Calculated properties

Calculations on the gas-phase reaction SbCl2Br → SbCl2 + Br with PBE0-D3(BJ) yield a R(Sb-Br_LG) in the reactant, LG = leaving group of 2.489 Å, a cumulative Wiberg-Mayer bond order of the leaving ligand to the remaining fragment of 0.92, a compliance-based force constant of the bond that breaks of 183 N/m, a q_Bader(leaving ligand) in the reactant of -0.46 e and a D_e (frozen fragment geometries) of 292 kJ/mol.